Computed values

A Ga atom (neighbours O at 1.83, 1.87, 1.90 and 1.99 Å; nearest metal Ga at 2.92 Å; 2.13 Å from the defect) at an O vacancy (charge +1; the missing O was bonded to 3 Ga; nearest metals Ga at 1.9 Å, Ga at 2.1 Å, Ga at 2.9 Å, Ga at 3.0 Å and Zn at 3.5 Å) in amorphous Ga-Zn mixed oxide with a molar Ga-to-Zn ratio of 5:1 was studied in HSE06 on r2SCAN geometries (remark: a learned potential made the glass; this form is never the stable one in HSE06), where its s-projected atomic spin population (PAW sphere) equals 0.013 electrons, its atomic p spin population (PAW sphere) equals 0.021 electrons and its on-site d spin population (PAW sphere) equals 0.009 electrons.
An H atom (neighbours In at 1.92 Å (which has 4 O), In at 2.16 Å (5 O); nearest O at 2.53 and 2.68 Å) at an O vacancy holding one H (charge 0; as H on metal; the missing O was bonded to 1 In, 1 Ga and 1 Zn; nearest metals Zn at 1.7 Å, Ga at 1.8 Å, In at 2.3 Å, Zn at 3.4 Å and Zn at 3.5 Å) in amorphous InGaZnO_x (In/Ga/Zn molar ratio 5/1/6) was studied in LAK on r2SCAN geometries (remark: a learned potential made the glass; it may ionize in a larger cell; this form is never the stable one in HSE06), where its s-projected atomic spin population (PAW sphere) equals 0.017 electrons.
Within HSE06 on r2SCAN geometries, a Ga atom (neighbours O at 1.82, 1.87 and 1.91 Å; nearest metal Ga at 2.85 Å; 2.47 Å from the defect) with the most spin in its sphere at an O vacancy holding one H (charge 0; as H on metal; the missing O was bonded to 3 Ga; nearest metals Ga at 1.9 Å, Ga at 1.9 Å, Ga at 2.5 Å, Ga at 3.3 Å and Ga at 3.5 Å) in amorphous In-Ga mixed oxide with a molar In-to-Ga ratio of 1:5 (remark: a learned potential made the glass; this form is never the stable one in HSE06) is found to have a s-projected atomic spin population (PAW sphere) of 0.124 electrons, an atomic p spin population (PAW sphere) of 0.116 electrons and an on-site d spin population (PAW sphere) of 0.016 electrons.
A Zn atom (neighbours O at 1.92, 1.95 and 2.04 Å; nearest metal Zn at 2.66 Å; 1.81 Å from the defect) with the most spin in its sphere at an O vacancy holding one H (charge 0; as H on metal; the missing O was bonded to 4 Zn; nearest metals Zn at 1.5 Å, Zn at 1.6 Å, Zn at 1.8 Å, Zn at 2.4 Å and Zn at 3.5 Å) in amorphous Ga-Zn mixed oxide with a molar Ga-to-Zn ratio of 1:2 was studied in r2SCAN meta-GGA (remark: a learned potential made the glass; this form is never the stable one in HSE06), where its s-projected atomic spin population (PAW sphere) equals 0.081 electrons, its atomic p spin population (PAW sphere) equals 0.074 electrons and its on-site d spin population (PAW sphere) equals 0.000 electrons.
Within r2SCAN meta-GGA, an In atom (neighbours O at 2.09, 2.10, 2.18, 2.26 and 2.27 Å; nearest metal Ga at 3.04 Å; 3.14 Å from the defect) at an O vacancy (charge +1; the missing O was bonded to 3 Ga; nearest metals Ga at 1.6 Å, Ga at 1.8 Å, Ga at 2.1 Å, In at 3.1 Å and Ga at 3.6 Å) in amorphous In-Ga oxide (In:Ga = 1:2) (remark: a learned potential made the glass; it may ionize in a larger cell; this form is never the stable one in HSE06) is found to have a s-projected atomic spin population (PAW sphere) of 0.004 electrons, an atomic p spin population (PAW sphere) of 0.001 electrons and an on-site d spin population (PAW sphere) of 0.001 electrons.
Within HSE06 on r2SCAN geometries, an In atom (neighbours O at 2.03, 2.07, 2.14, 2.14 and 2.31 Å; nearest metal In at 3.02 Å; 2.53 Å from the defect) at an O vacancy with one H 3.1 Å away (charge 0; as H on metal; the missing O was bonded to 2 In and 2 Ga; the metals nearest to the vacant site are Zn at 2.2 Å, In at 2.2 Å, In at 2.3 Å, In at 2.5 Å and Ga at 3.6 Å) in amorphous InGaZnO_x (In/Ga/Zn molar ratio 3/2/1) (remark: a learned potential made the glass; it may ionize in a larger cell; this form is never the stable one in HSE06) is found to have a s-projected atomic spin population (PAW sphere) of 0.008 electrons, an atomic p spin population (PAW sphere) of 0.001 electrons and an on-site d spin population (PAW sphere) of 0.001 electrons.
A Zn atom (neighbours O at 1.93, 1.94 and 2.01 Å; nearest metal Ga at 2.71 Å; 2.25 Å from the defect) at an O vacancy holding one H (charge 0; as H on metal; the missing O was bonded to 1 In, 1 Ga and 1 Zn; nearest metals Ga at 1.3 Å, Zn at 2.2 Å, In at 2.3 Å, In at 3.1 Å and Ga at 3.5 Å) in InGaZnO₄ (amorphous, quench rate = 270 K/ps) was studied in r2SCAN meta-GGA (remark: a learned potential made the glass; it may ionize in a larger cell; this form is never the stable one in HSE06), where its s-projected atomic spin population (PAW sphere) equals 0.026 electrons, its atomic p spin population (PAW sphere) equals 0.035 electrons and its on-site d spin population (PAW sphere) equals 0.019 electrons.